{"formula": "γ-orthorhombic boron", "xc": "r2SCAN meta-GGA", "mass-specific heat capacity at 300 K [J/g·K]": 1.06}
{"formula": "chalcopyrite CuBSe2", "case": "temp. 600 K", "xc": "r2SCAN meta-GGA", "frequency ω at which the normalized cumulative κL reaches 50% [cm^-1]": 46, "frequency ω at which the normalized cumulative κL reaches 90% [cm^-1]": 153}
{"formula": "Ba2LaO3 (barium lanthanum oxide)", "sg": "No. 71", "xc": "r2SCAN meta-GGA", "remark": "without LO-TO splitting", "highest phonon wavenumber at q = 0 (without LO–TO splitting) [cm^-1]": 331}
{"formula": "HgCdS2 (mercury cadmium sulfide)", "sg": "No. 31", "xc": "r2SCAN + spin-orbit coupling", "remark": "The undoped crystal's own electrons and holes change the coefficient by 10 μV/K or more up to 10¹⁸ per cm³ at 600 K and up to 10¹⁹ at 900 K, and the second set's often at heavier doping and lower temperature too. Those values, of which some even have their sign reversed, hang on the gap, and on giving electrons and holes the same relaxation time. r2SCAN usually makes a gap too narrow. HSE06 gives these bands a gap of 1.25 eV", "intrinsic thermopower at 600 K with a scattering rate proportional to the density of states [μV/K]": -520, "intrinsic thermopower at 900 K with a scattering rate proportional to the density of states [μV/K]": -333}
{"formula": "Al2CS", "sg": "P-4m2", "xc": "r2SCAN meta-GGA", "remark": "signs depend on the cell's orientation", "piezoelectric stress coefficient e15 [C m⁻²]": -0.06, "piezoelectric stress coefficient e31 [C m⁻²]": 0.15}
{"formula": "Pd3P2Se6S2", "sg": "No. 164", "xc": "r2SCAN + spin-orbit coupling", "remark": "The undoped crystal's own electrons and holes change the coefficient by 10 μV/K or more up to 10¹⁸ per cm³ at 900 K, and the second set's often at heavier doping and lower temperature too. Those values hang on the gap, and on giving electrons and holes the same relaxation time. r2SCAN usually makes a gap too narrow. HSE06 gives these bands a gap of 2.07 eV", "S (undoped, 900 K) [μV/K]": -584}
{"formula": "CuMg2TeO6", "sg": "No. 1", "xc": "r2SCAN and HSE06", "max. longitudinal piezo coefficient e [C m⁻²]": 1.15, "maximum longitudinal piezoelectric strain coefficient [pC/N]": 15.8, "maximum piezoelectric strain constant in shear [pC/N]": 22.7, "hydrostatic d coefficient magnitude [pC/N]": 6.2, "largest longitudinal piezoelectric voltage constant [mV m/N]": 135, "highest thickness coupling coefficient k_t² [%]": 8.7}
{"formula": "CaNi2P2", "sg": "I4/mmm", "xc": "r2SCAN meta-GGA", "superconducting transition temperature for μ* = 0.10 [K]": 0.00, "superconducting transition temperature for μ* = 0.16 [K]": 0.00}